First-principles data

formula, symmetry, method, result
hexagonal SrCdAsH, "P6₃mc, hexagonal", HSE06 hybrid DFT, theoretical minimum vertical gap between the valence and conduction bands 1.84 eV; theoretical SOC-corrected band gap 1.75 eV
orthorhombic CsBeAsO₄, "Pna2₁, orthorhombic", HSE06 hybrid DFT, theoretical minimum vertical gap between the valence and conduction bands 6.16 eV; theoretical SOC-corrected band gap 6.16 eV
monoclinic Rb₂YBiS₄ (rubidium yttrium bismuth sulfide), "P2/m, monoclinic", HSE06 hybrid DFT, theoretical minimum vertical gap between the valence and conduction bands 2.98 eV; theoretical SOC-corrected band gap 2.21 eV; theoretical smallest direct gap including spin–orbit coupling (SOC) 2.38 eV
tetragonal Cs₂HgBr₂F₂, "I4/mmm, tetragonal", HSE06 hybrid DFT, theoretical minimum vertical gap between the valence and conduction bands 4.06 eV; theoretical SOC-corrected band gap 3.33 eV; theoretical smallest direct gap including spin–orbit coupling (SOC) 3.88 eV
trigonal RbLiPtBr₆ (rubidium lithium platinum bromide), "P312, trigonal", HSE06 hybrid DFT, theoretical minimum vertical gap between the valence and conduction bands 2.82 eV; theoretical SOC-corrected band gap 2.69 eV; theoretical smallest direct gap including spin–orbit coupling (SOC) 2.71 eV
monoclinic Ba₅Co₅O₁₃Cl, "C2/m, monoclinic", HSE06 hybrid DFT, theoretical minimum vertical gap between the valence and conduction bands 1.68 eV
Cs2KAs, P63/mmc, HSE06 hybrid DFT, theoretical minimum vertical gap between the valence and conduction bands 0.88 eV; theoretical SOC-corrected band gap 0.67 eV
ABW-type LiZnAsO₄·H₂O, -, HSE06 hybrid DFT, theoretical minimum vertical gap between the valence and conduction bands 5.46 eV; theoretical SOC-corrected band gap 5.36 eV
Ga2SiTe, I-42d, HSE06 hybrid DFT, theoretical minimum vertical gap between the valence and conduction bands 1.55 eV; theoretical SOC-corrected band gap 1.26 eV; theoretical smallest direct gap including spin–orbit coupling (SOC) 1.39 eV
Na3Cd2UO6, C2/m, HSE06 hybrid DFT, theoretical minimum vertical gap between the valence and conduction bands 2.98 eV
PbCuPuS3, P21/m, HSE06 hybrid DFT, theoretical minimum vertical gap between the valence and conduction bands 1.89 eV
cubic TlAg₃TiTe₄ (thallium silver titanium telluride), "P-43m, cubic", r2SCAN+rVV10, theoretical minimum vertical gap between the valence and conduction bands 1.62 eV; theoretical SOC-corrected band gap 1.11 eV
trigonal RbYZnBr₆ (rubidium yttrium zinc bromide), "P312, trigonal", HSE06 hybrid DFT, theoretical minimum vertical gap between the valence and conduction bands 4.64 eV; theoretical SOC-corrected band gap 4.47 eV; theoretical smallest direct gap including spin–orbit coupling (SOC) 4.48 eV
triclinic RuP₂O₇, "P-1, triclinic", HSE06 hybrid DFT, theoretical minimum vertical gap between the valence and conduction bands 2.29 eV
triclinic KAg₂SbS₃, "P-1, triclinic", r2SCAN meta-GGA, theoretical minimum vertical gap between the valence and conduction bands 2.02 eV; theoretical SOC-corrected band gap 1.98 eV
EuBr2·6H2O, P321, HSE06 hybrid DFT, theoretical minimum vertical gap between the valence and conduction bands 2.44 eV